First-principles data

With ωB97M-V//ωB97X-D3(BJ), we obtain for gaseous TiOI (name: iodooxotitanium) (remark: not checked against measurements; unsure, as CCSD(T) disagrees) an IE_v of 8.65 eV and an IP_ad of 8.13 eV.
Calculations on gaseous WOBr3 (name: tribromooxotungsten) with B2GP-PLYP-D3(BJ)//ωB97X-D3(BJ) (remark: not checked against measurements) yield an IE_v of 7.80 eV, an IP_ad of 7.54 eV, an EA_v of 2.00 eV, an adiabatic electron affinity E$_{ea}$ of 2.36 eV and a vertical detachment energy of the anion of 2.58 eV.
Calculations on gaseous TiBr4 (name: titanium tetrabromide) with r²SCAN-D4//ωB97X-D3(BJ) yield an IE_v of 10.10 eV.
Calculations on gaseous AlMe(SH) (name: methyl(sulfanyl)aluminium) with PBE0-D3(BJ)//ωB97X-D3(BJ) (remark: not checked against measurements) yield an IE_v of 7.58 eV, an IP_ad of 6.76 eV, an EA_v of 0.94 eV, an adiabatic electron affinity E$_{ea}$ of 1.31 eV and a vertical detachment energy of the anion of 1.61 eV.
With PBE0-D3(BJ)//ωB97X-D3(BJ), we obtain for gaseous TaOI2 (name: diiodooxotantalum) (remark: not checked against measurements) an IE_v of 8.53 eV and an IP_ad of 8.15 eV.
Calculations on gaseous TeF (name: tellurium monofluoride) with B2GP-PLYP-D3(BJ)//ωB97X-D3(BJ) (remark: not checked against measurements) yield an IE_v of 9.15 eV, an IP_ad of 9.11 eV, an EA_v of 1.95 eV and a vertical detachment energy of the anion of 2.12 eV.
Calculations on gaseous V(O)Me3 (name: trimethyloxovanadium) with r²SCAN-D4//ωB97X-D3(BJ) (remark: not checked against measurements) yield an IE_v of 9.83 eV, an AIE (cation rearranges) of 7.73 eV, an EA_v of 0.60 eV, an adiabatic electron affinity E$_{ea}$ of 1.18 eV and a vertical detachment energy of the anion of 1.57 eV.
With PBE0-D3(BJ)//ωB97X-D3(BJ), we obtain for gaseous MoCp(OH) (name: (cyclopentadienyl)(hydroxo)molybdenum) (remark: not checked against measurements) an IE_v of 6.23 eV, an IP_ad of 6.07 eV, an EA_v of 0.15 eV, an adiabatic electron affinity E$_{ea}$ of 0.19 eV and a vertical detachment energy of the anion of 0.19 eV.
With ωB97M-V//ωB97X-D3(BJ), we obtain for gaseous IrCp(py) (name: (cyclopentadienyl)(pyridine)iridium) (remark: not checked against measurements) an IE_v of 7.46 eV and an AIE (cation rearranges) of 6.70 eV.
Calculations on gaseous Rh(thd)(CO) (name: carbonyl(2,2,6,6-tetramethyl-3,5-heptanedionato)rhodium) with r²SCAN-D4//ωB97X-D3(BJ) (remark: not checked against measurements) yield an IE_v of 7.33 eV, an IP_ad of 7.30 eV, an EA_v of 1.30 eV, an adiabatic electron affinity E$_{ea}$ of 1.68 eV and a vertical detachment energy of the anion of 2.29 eV.
Calculations on gaseous B(CF3)2 (name: bis(trifluoromethyl)boron) with ωB97M-V//ωB97X-D3(BJ) (remark: not checked against measurements) yield an IE_v of 10.35 eV, an AIE (cation rearranges) of 5.49 eV and an EA_v of 1.64 eV.
With r²SCAN-D4//ωB97X-D3(BJ), we obtain for gaseous Nb(OMe) (name: methoxoniobium) (remark: not checked against measurements) an IE_v of 6.65 eV, an IP_ad of 6.21 eV, an EA_v of 0.44 eV, an adiabatic electron affinity E$_{ea}$ of 0.47 eV and a vertical detachment energy of the anion of 0.48 eV.